r2SCAN shifted to the HSE06 gap gives monoclinic zinc palladium fluoride Zn2PdF8 (C2/m) an absorption threshold for vertical transitions at α = 1 μm⁻¹ of 3.86 eV, a calculated absorption onset relative to the band gap of 0.14 eV, an absorption threshold for vertical transitions at α = 10 μm⁻¹ of 4.08 eV, a direct absorption coefficient at 589 nm of 0.00 per μm and a theoretical maximum power conversion efficiency of a 0.5 μm thick solar cell from direct absorption of 0.1 %. r2SCAN shifted to the HSE06 gap with spin–orbit coupling gives monoclinic PbN3Cl (P2_1/m) an absorption threshold for vertical transitions at α = 1 μm⁻¹ of 3.47 eV, a calculated absorption onset relative to the band gap of 0.29 eV, an absorption threshold for vertical transitions at α = 10 μm⁻¹ of 3.51 eV, a direct absorption coefficient at 589 nm of 0.00 per μm and a theoretical maximum power conversion efficiency of a 0.5 μm thick solar cell from direct absorption of 1.3 %. r2SCAN+U shifted to the HSE06 gap predicts that triclinic MgCrVP2O10H2 (P-1) has an absorption threshold for vertical transitions at α = 1 μm⁻¹ of 4.40 eV, a calculated absorption onset relative to the band gap of 1.15 eV, an absorption threshold for vertical transitions at α = 10 μm⁻¹ of 4.59 eV, a direct absorption coefficient at 589 nm of 0.00 per μm and a theoretical maximum power conversion efficiency of a 0.5 μm thick solar cell from direct absorption of 0.4 %. r2SCAN shifted to the HSE06 gap predicts that orthorhombic strontium indium aluminum oxide Sr2InAlO5 (Cmc2_1) has an absorption threshold for vertical transitions at α = 1 μm⁻¹ of 4.51 eV, a calculated absorption onset relative to the band gap of 0.08 eV, an absorption threshold for vertical transitions at α = 10 μm⁻¹ of 5.50 eV, a direct absorption coefficient at 589 nm of 0.00 per μm and a theoretical maximum power conversion efficiency of a 0.5 μm thick solar cell from direct absorption of 0.0 %. r2SCAN+U shifted to the HSE06 gap gives tetragonal FeK2P2O7 (P-42_1m) an absorption threshold for vertical transitions at α = 1 μm⁻¹ of 4.63 eV, a calculated absorption onset relative to the band gap of 0.37 eV, an absorption threshold for vertical transitions at α = 10 μm⁻¹ of 6.90 eV, a direct absorption coefficient at 589 nm of 0.00 per μm and a theoretical maximum power conversion efficiency of a 0.5 μm thick solar cell from direct absorption of 0.0 %. r2SCAN+rVV10 shifted to the HSE06 gap predicts that tetragonal PCl7 (P-42_1m) has an absorption threshold for vertical transitions at α = 1 μm⁻¹ of 3.92 eV, a calculated absorption onset relative to the band gap of 0.05 eV, an absorption threshold for vertical transitions at α = 10 μm⁻¹ of 4.00 eV, a direct absorption coefficient at 589 nm of 0.00 per μm and a theoretical maximum power conversion efficiency of a 0.5 μm thick solar cell from direct absorption of 0.1 %. r2SCAN+rVV10 shifted to the HSE06 gap predicts that trigonal ErTlGeBr6 (P312) (remark: 4f levels left out) has an absorption threshold for vertical transitions at α = 1 μm⁻¹ of 4.19 eV, a calculated absorption onset relative to the band gap of 0.23 eV, an absorption threshold for vertical transitions at α = 10 μm⁻¹ of 4.21 eV, a direct absorption coefficient at 589 nm of 0.00 per μm and a theoretical maximum power conversion efficiency of a 0.5 μm thick solar cell from direct absorption of 0.0 %. r2SCAN shifted to the HSE06 gap predicts that Ag2ZnF4 (Pbam) has an absorption threshold for vertical transitions at α = 1 μm⁻¹ of 3.62 eV, a calculated absorption onset relative to the band gap of 0.95 eV, an absorption threshold for vertical transitions at α = 10 μm⁻¹ of 4.90 eV, a direct absorption coefficient at 589 nm of 0.00 per μm and a theoretical maximum power conversion efficiency of a 0.5 μm thick solar cell from direct absorption of 1.0 %.